{"compound": "fourfold vacancy beside Sc in HfO2 at Δμ(O) = −4.1 eV", "method": "DFT-HSE06", "remark": "Fermi level 2 eV below the conduction edge", "formation energy [eV]": 2.57}